DFT results

[PET-OMAD-S (machine-learned potential)] Pd₄ZrSi (space group No. 174): ΔE_f = -0.69 eV per atom